Within harmonic transition-state theory on RPBE//rev-vdW-DF2, the reaction Ni(CH2CHCH2)2* → Ni(CH2CHCH2)* + CH2CHCH2* on Si-terminated NiSi2(111) whose surface already holds 2.6 N(CH3)2 per nm² (A = 1.15 nm²) (remark: may be too fast, as any rise to the separated fragments isn't counted) is found to have a log10 of the reaction probability per collision from the gas (300 °C, if the layer doesn't block it) of -10.0.

the Rh(111) surface step HCOOH(a) → HCOO(a) + H(a) (1.9 MeCp/nm² preadsorbed) (A = 1.57 nm²) was studied in harmonic transition-state theory on RPBE//rev-vdW-DF2 (remark: any barrier to entering the layer is left out), where its log10 of the reaction probability per collision from the gas (300 °C, if the layer doesn't block it) equals -6.3.

the reaction Ni(CH2CHCH2)(Cp)* → Ni(CH2CHCH2)* + (Cp)* on Ni/Si-terminated NiSi(111) precovered with 4.3 I per nm² (A = 1.16 nm²) was studied in harmonic transition-state theory on r2SCAN+rVV10//rev-vdW-DF2 (remark: the same calculation in rev-vdW-DF2 missed its lab check on clean surfaces' barriers; the layer rearranges into a higher form than its reference, and a lower one may exist; any barrier to entering the layer is left out; DFT didn't follow the whole path; may be too fast, as any rise to the separated fragments isn't counted), where its log10 of the reaction probability per collision from the gas (300 °C, if the layer doesn't block it) equals -3.8.

Within harmonic transition-state theory on RPBE//rev-vdW-DF2, the decomposition of surface-bound Al(CH3)I2 to surface-bound Al(CH3)I and iodine adatom on Mo(110) is found to have a log10 of the reaction probability per collision from the gas (300 °C) of 0.0.

Within harmonic transition-state theory on optB88-vdW//rev-vdW-DF2, the elementary step AlH(CH3)2* → Al(CH3)2* + H* on IrAl(110) (Al/Ir termination, F precoverage 9.8 nm⁻²) (A = 1.02 nm²) (remark: the same calculation in rev-vdW-DF2 missed its lab check on clean surfaces' barriers; the layer has a lower arrangement that the search missed; the saddle has no imaginary mode on a rigid slab; the surface itself rearranges; the layer rearranges into a higher form than its reference, and a lower one may exist; the search may have missed a lower arrangement of the layer; may include a further rebuilding of the surface) is found to have a log10 of the reaction probability per collision from the gas (300 °C, if the layer doesn't block it) of 0.0.

Within harmonic transition-state theory on optB88-vdW//rev-vdW-DF2, the elementary step N2H4* → NH2NH* + H* on F-covered Ru(0001) with 11.8 preadsorbed F atoms per nm² (A = 1.02 nm²) (remark: the same calculation in rev-vdW-DF2 missed its lab check on clean surfaces' barriers; the barrier may be too high, as the path starts above the reactants' lowest state; any barrier to entering the layer is left out) is found to have a log10 of the reaction probability per collision from the gas (300 °C, if the layer doesn't block it) of 0.0.

the decomposition of SiH3N(CH3)2* to SiH2N(CH3)2* + H* over Co/Si-terminated CoSi(100) in the presence of coadsorbed CH2CHCH2 (3.4 nm⁻²) (A = 1.17 nm²) was studied in harmonic transition-state theory on optB88-vdW//rev-vdW-DF2 (remark: the same calculation in rev-vdW-DF2 missed its lab check on clean surfaces' barriers; the barrier may be too high, as the path starts above the reactants' lowest state; the layer rearranges into a higher form than its reference, and a lower one may exist; may be too fast, as any rise to the separated fragments isn't counted), where its log10 of the reaction probability per collision from the gas (300 °C, if the layer doesn't block it) equals -2.8.

Within harmonic transition-state theory on RPBE//rev-vdW-DF2, HCOOH* → CHOH* + O* on Ir(111) with 1.9 hfac ligands per nm² preadsorbed (1.61 nm² cell, hfac: hexafluoroacetylacetonate) (remark: any barrier to entering the layer is left out) is found to have a log10 of the reaction probability per collision from the gas (300 °C, if the layer doesn't block it) of -20.0.

Within harmonic transition-state theory on RPBE//rev-vdW-DF2, the reaction Cu(iPr-amd)* → Cu(CH3CH(CH2)NC(CH3)NCH(CH3)CH3)* + H* on Al-terminated θ-CuAl2(001) precovered with 3.8 CH3 per nm² (1.83 nm² cell, iPr-amd: N,N'-diisopropylacetamidinate) (remark: the surface itself rearranges; the search may have missed a lower arrangement of the layer; may be too fast, as any rise to the separated fragments isn't counted) is found to have a log10 of the reaction probability per collision from the gas (300 °C, if the layer doesn't block it) of -1.0.

Within harmonic transition-state theory on r2SCAN+rVV10//rev-vdW-DF2, the reaction Ti(CH3)Cl3* → Ti(CH3)Cl2* + Cl* on Al-terminated γ-TiAl(110) precovered with 8.8 Cl per nm² (A = 1.37 nm²) (remark: the same calculation in rev-vdW-DF2 missed its lab check on clean surfaces' barriers; the surface itself rearranges; counts from the reactant's rearranged layer; the top may be too high, as its layer is in a higher form than the reactant's; the search may have missed a lower arrangement of the layer; may include a further rebuilding of the surface; the layer is metastable; only an estimate, as no saddle converged; the slab's lower magnetic state isn't used; may be too fast, as any rise to the separated fragments isn't counted) is found to have a log10 of the reaction probability per collision from the gas (300 °C, if the layer doesn't block it) of -26.4.

the reaction Si2Cl6* → 2 SiCl3* on Si-terminated tetragonal MoSi2(112) precovered with 16.9 Si per nm² (1.24 nm² cell) was studied in harmonic transition-state theory on r2SCAN+rVV10//rev-vdW-DF2 (remark: the same calculation in rev-vdW-DF2 missed its lab check on clean surfaces' barriers; the layer has a lower arrangement that the search missed; the surface itself rearranges; counts from the reactant's rearranged layer; a lower path, on which other bonds change too, may exist; DFT didn't follow the whole path; may be too fast, as any rise to the separated fragments isn't counted), where its log10 of the reaction probability per collision from the gas (300 °C) equals -6.7.

Within harmonic transition-state theory on rev-vdW-DF2, the reaction SiH2I2* → SiHI2* + H* on Si-terminated tetragonal WSi2(112) precovered with 6.4 CH per nm² (A = 1.24 nm²) (remark: this method missed its lab check on clean surfaces' barriers; the surface itself rearranges; the layer rearranges into a higher form than its reference, and a lower one may exist; any barrier to entering the layer is left out; the saddle is mainly another motion than the bond's breaking) is found to have a log10 of the reaction probability per collision from the gas (300 °C, if the layer doesn't block it) of -4.8.

the reaction Al(CH3)2Cl* → Al(CH3)2* + Cl* on Al-terminated RuAl(100) precovered with 16.7 O per nm² (1.07 nm² cell) was studied in harmonic transition-state theory on rev-vdW-DF2 (remark: this method missed its lab check on clean surfaces' barriers; the layer has a lower arrangement that the search missed; the surface itself rearranges; counts from the reactant's rearranged layer; any barrier to entering the layer is left out; may be too fast, as any rise to the separated fragments isn't counted), where its log10 of the reaction probability per collision from the gas (300 °C, if the layer doesn't block it) equals 0.0.

the reaction SiH3N(CH3)2* → SiH2N(CH3)2* + H* on Si-terminated C54-TiSi2(111) precovered with 8.8 CH3 per nm² (1.36 nm² cell) was studied in harmonic transition-state theory on RPBE//rev-vdW-DF2 (remark: the barrier may be far too high, as the path may not begin at the reactant's lowest pose; the surface itself rearranges; the layer rearranges into a higher form than its reference, and a lower one may exist; may include a further rebuilding of the surface; may be too fast, as any rise to the separated fragments isn't counted), where its log10 of the reaction probability per collision from the gas (300 °C, if the layer doesn't block it) equals -25.4.